DFT results

Task: estimate the HSE result for Ga substituting for Hg (site 3 of 4) in MgHg4Te5 (Cm) (1 in 12) (remark: doubtful: it includes the strain energy of another functional's geometry).
Answer: energy of substitution 0.3 eV

Q: What does GGA-PBEsol give for PdRhLaP2 (P4/nmm)?
A: The C33 is 254.7 GPa, the C44 is 83.43 GPa, the VRH Poisson's ratio is 0.303, the speed of sound (longitudinal, polycrystalline) is 5.601 km s⁻¹, the S-wave velocity of the polycrystalline material is 2.980 km s⁻¹ and the Debye temperature from elastic constants is 386.0 K.